Computed values

When the gas-phase ion-pair formation e⁻ + Sc(MeCp)2 → Sc(MeCp)⁺ + MeCp⁻ + e⁻ is calculated with PBE0-D3(BJ)//ωB97X-D3(BJ) (remark: not checked against measurements), the thermochemical threshold at 0 K is 8.14 eV.

When the gas-phase dissociative electron attachment e⁻ + ZnCp2 → ZnCp⁻ + Cp is calculated with B2GP-PLYP-D3(BJ)//ωB97X-D3(BJ) (remark: not checked against measurements), the thermochemical threshold at 0 K is 0.69 eV.

We ran PBE0-D3(BJ)//ωB97X-D3(BJ) on the gas-phase ion-pair formation e⁻ + SiCpMe → SiMe⁺ + Cp⁻ + e⁻ (remark: not checked against measurements) and found that its thermochemical threshold at 0 K is 8.39 eV.

We ran B2GP-PLYP-D3(BJ)//ωB97X-D3(BJ) on the gas-phase dissociative electron attachment e⁻ + Si(O)H2 → SiH2 + O⁻ (remark: not checked against measurements) and found that its thermochemical threshold at 0 K is 4.93 eV.

We ran CCSD(T)//ωB97X-D3(BJ) on the gas-phase ion-pair formation e⁻ + SnH(NH2)2 → Sn(NH2)2⁺ + H⁻ + e⁻ (remark: not checked against measurements) and found that its thermochemical threshold at 0 K is 8.82 eV.

We ran ωB97M-V//ωB97X-D3(BJ) on the gas-phase dissociative ionization e⁻ + GaMeF → GaMe + F⁺ + 2 e⁻ (remark: not checked against measurements) and found that its thermochemical threshold at 0 K is 21.40 eV.

When the gas-phase dissociative ionization e⁻ + ZnMe(SiH3) → Zn(SiH3) + CH3⁺ + 2 e⁻ is calculated with CCSD(T)//ωB97X-D3(BJ) (remark: not checked against measurements), the thermochemical threshold at 0 K is 12.92 eV.

When the gas-phase dissociative ionization e⁻ + AlMeI → AlMe + I⁺ + 2 e⁻ is calculated with PBE0-D3(BJ)//ωB97X-D3(BJ) (remark: not checked against measurements), the thermochemical threshold at 0 K is 12.72 eV.

When the gas-phase dissociative ionization e⁻ + SiHEt → SiEt + H⁺ + 2 e⁻ is calculated with r2SCAN-D4//ωB97X-D3(BJ) (remark: not checked against measurements), the thermochemical threshold at 0 K is 16.73 eV.

We ran CCSD(T)//ωB97X-D3(BJ) on the gas-phase dissociative electron attachment e⁻ + EtC≡CEt → CH3CH2CC⁻ + C2H5 (parent molecule: 3-hexyne) (remark: not checked against measurements) and found that its thermochemical threshold at 0 K is 2.47 eV.

When the gas-phase dissociative ionization e⁻ + Pt(CO)2(NCMe) → Pt(CO)(NCMe) + CO⁺ + 2 e⁻ (NCMe: acetonitrile) is calculated with PBE0-D3(BJ)//ωB97X-D3(BJ) (remark: not checked against measurements), the thermochemical threshold at 0 K is 14.76 eV.

When the gas-phase dissociative electron attachment e⁻ + SnCl2(OMe) → SnCl(OMe) + Cl⁻ is calculated with r2SCAN-D4//ωB97X-D3(BJ) (remark: not checked against measurements), the thermochemical threshold at 0 K is -1.58 eV.

We ran r2SCAN-D4//ωB97X-D3(BJ) on the gas-phase ion-pair formation e⁻ + Zn(acac)2 → Zn(acac)⁺ + acac⁻ + e⁻ (acac: acetylacetonato) (remark: not checked against measurements) and found that its thermochemical threshold at 0 K is 8.41 eV.

When the gas-phase dissociative electron attachment e⁻ + i-C3F7 → CF3CCF3⁻ + F (parent molecule: heptafluoroisopropyl radical) is calculated with B2GP-PLYP-D3(BJ)//ωB97X-D3(BJ) (remark: not checked against measurements), the thermochemical threshold at 0 K is 2.05 eV.

When dissociative electron capture by gaseous PHBr$_{2}$ to give PHBr + Br⁻ is calculated with CCSD(T)//ωB97X-D3(BJ) (remark: not checked against measurements), the thermochemical threshold at 0 K is -0.65 eV.

We ran B2GP-PLYP-D3(BJ)//ωB97X-D3(BJ) on the gas-phase DEA channel HfCl$_{2}$(NH$_{2}$)$_{2}$ + e⁻ → HfCl$_{2}$(NH$_{2}$)⁻ + NH$_{2}$ (remark: not checked against measurements) and found that its thermochemical threshold at 0 K is 3.65 eV.

We ran r2SCAN-D4//ωB97X-D3(BJ) on the gas-phase ion-pair formation e⁻ + ZnMe(CF3) → ZnMe⁺ + CF3⁻ + e⁻ (remark: not checked against measurements) and found that its thermochemical threshold at 0 K is 8.93 eV.

When electron-impact cracking of MoF$_{6}$ gas to MoF$_{5}$⁺ + F + 2e⁻ is calculated with PBE0-D3(BJ)//ωB97X-D3(BJ) (remark: not checked against measurements), the thermochemical threshold at 0 K is 13.67 eV.

When ion-pair production in the gas phase (e + AlHCl$_{2}$ → AlHCl⁺ + Cl⁻ + e) is calculated with CCSD(T)//ωB97X-D3(BJ) (remark: not checked against measurements), the thermochemical threshold at 0 K is 8.96 eV.

When the gas-phase dissociative electron attachment e⁻ + RuCl2(CO)4 → RuCl2(CO)3⁻ + CO is calculated with ωB97M-V//ωB97X-D3(BJ) (remark: not checked against measurements), the thermochemical threshold at 0 K is -1.56 eV.

We ran CCSD(T)//ωB97X-D3(BJ) on the gas-phase ion-pair formation e⁻ + GeH2(vinyl) → GeH(vinyl)⁺ (rearranged) + H⁻ + e⁻ (remark: not checked against measurements) and found that its thermochemical threshold at 0 K is 9.06 eV.

We ran B2GP-PLYP-D3(BJ)//ωB97X-D3(BJ) on the gas-phase dissociative ionization e⁻ + MgCp(NHMe) → MgCp + NHMe⁺ (rearranged) + 2 e⁻ (remark: not checked against measurements) and found that its thermochemical threshold at 0 K is 9.09 eV.

When the gas-phase dissociative ionization e⁻ + TiCpBr → TiCp + Br⁺ + 2 e⁻ is calculated with ωB97M-V//ωB97X-D3(BJ) (remark: not checked against measurements; a ground state's spin is unsure), the thermochemical threshold at 0 K is 16.56 eV.

We ran ωB97M-V//ωB97X-D3(BJ) on the gas-phase ion-pair formation e⁻ + PhCN → C7H4N⁺ (SMILES N#Cc1[c]cccc1) + H⁻ + e⁻ (parent molecule: benzonitrile) (remark: not checked against measurements) and found that its thermochemical threshold at 0 K is 13.02 eV.

When the gas-phase DI process e⁻ + Pt(CO)$_{3}$(PH$_{3}$) → 2e⁻ + Pt(CO)$_{3}$⁺ + PH$_{3}$ is calculated with r2SCAN-D4//ωB97X-D3(BJ) (remark: not checked against measurements), the thermochemical threshold at 0 K is 9.46 eV.

We ran ωB97M-V//ωB97X-D3(BJ) on electron-induced heterolytic cleavage of gas-phase MgO into the Mg cation and the O anion (remark: not checked against measurements; spin-contaminated) and found that its thermochemical threshold at 0 K is 8.32 eV.

When the O-loss channel forming Mo(NH$_{2}$)$_{2}$⁻ in DEA to gaseous MoO(NH$_{2}$)$_{2}$ is calculated with ωB97M-V//ωB97X-D3(BJ) (remark: not checked against measurements; a ground state's spin is unsure), the thermochemical threshold at 0 K is 5.98 eV.

We ran PBE0-D3(BJ)//ωB97X-D3(BJ) on the Cl-loss channel forming Pt(CO)$_{2}$⁻ in DEA to gaseous PtCl(CO)$_{2}$ (remark: not checked against measurements) and found that its thermochemical threshold at 0 K is 1.10 eV.

When the IrFCl$_{2}$ + F⁺ + 2e⁻ channel in the electron ionization of gas-phase IrF$_{2}$Cl$_{2}$ is calculated with B2GP-PLYP-D3(BJ)//ωB97X-D3(BJ) (remark: not checked against measurements), the thermochemical threshold at 0 K is 20.68 eV.

We ran PBE0-D3(BJ)//ωB97X-D3(BJ) on the gas-phase dissociative ionization e⁻ + GaH2(OMe) → GaH(OMe) + H⁺ + 2 e⁻ (remark: not checked against measurements) and found that its thermochemical threshold at 0 K is 16.85 eV.

When the SF$_{3}$ + O⁺ + 2e⁻ channel in the electron ionization of gas-phase SOF$_{3}$ is calculated with B2GP-PLYP-D3(BJ)//ωB97X-D3(BJ) (remark: not checked against measurements), the thermochemical threshold at 0 K is 17.55 eV.

When the gas-phase dissociative ionization e⁻ + AlMe(NMe2)2 → AlMe(NMe2)⁺ + NMe2 + 2 e⁻ is calculated with PBE0-D3(BJ)//ωB97X-D3(BJ) (remark: not checked against measurements), the thermochemical threshold at 0 K is 10.01 eV.